compound	symmetry	case	method	computed maximum bandgap in the neighbourhood of the Fermi energy [eV]	computed HOMO-LUMO energy gap ΔE<sub>HL</sub> [eV]	total magnetization of the cell [μ_B]	highest spin magnetic moment among all atomic sites [μ_B]
CsHSe	P-1	neutral H interstitial, 36-atom cell	hybrid DFT (HSE06)	1.927	1.756	1	0.290